Ge on Cu's site in amorphous Cu50Zr50, mean over sites by r²SCAN (remark: not checked against measurements; a learned potential made the glass) => substitutional energy with respect to bulk germanium and bulk copper -1.29 eV
H in place of one Ti atom 0.2 Å below the TiN(100) surface, H sits at the side of the vacancy, whose formation is included by rev-vdW-DF2 (remark: this method missed its lab check on pure metals) => energy to substitute H for Ti, with H from ½ H2(g) and Ti returned to Ti(s) 3.57 eV
single substitutional Ir impurity in the surface plane of Pd(111) by rev-vdW-DF2 (remark: this method missed its lab check on pure metals) => Ir-for-Pd substitution energy vs. solid iridium and palladium 0.82 eV, E_segr from a like site at 4.5 Å depth to this site (negative if exothermic) 0.46 eV
one Zn_N substitutional defect at 0.8 Å depth under the ε-TaN(10-11) surface with N termination, Zn relaxes off the site by RPBE on rescaled rev-vdW-DF2 geometries (remark: the same calculation in rev-vdW-DF2 missed its lab check on pure metals) => E_subst(Zn_N) relative to Zn(s) and NH3(g) − 3/2 H2 1.05 eV, E_segr from a like site at 4.8 Å depth to this site (negative if exothermic) -5.78 eV